First-principles data

crystal & symmetry & system & method & remark & result \\
\hline
monoclinic ZrO2 & P21/c & C on O's site, charge +2, spin 1, on the O site with 3 Zr at a mean 2.09 Å, about C1 symmetry, nucleus: O with 1 C at 1.32 Å and 2 Zr at 2.19 to 2.23 Å, 1.32 Å from the atom with the most spin & HSE06 hybrid DFT & this charge is never the stable one; the ground state is unsure & isotropic ¹⁷O hyperfine coupling a -13.3 MHz; axial ¹⁷O hyperfine coupling b (A∥ = a + 2b) 10.9 MHz; quadrupole coupling eQVzz/h of ¹⁷O -5.49 MHz; field-gradient asymmetry η 0.62; net spin on the atom (in its Voronoi cell) 0.259 electrons; net s spin on the atom (in its PAW sphere) 0.004 electrons \\
m-hafnium(IV) oxide & - & $\mathrm{N_{O}}$–$\mathrm{Al_{Hf}}$ complex, charge +2, at a 3-fold site of O, C1 symmetry, local vibrational mode: the only one & r2SCAN meta-GGA & its lab check passed, but had no case like this & isotope shift of the harmonic wavenumber (¹⁵N in place of ¹⁴N at the defect's N) -18.1 cm-1; isotope shift of the harmonic wavenumber (¹⁸O in place of ¹⁶O at an O 1.43 Å from the defect's N) -15.1 cm-1 \\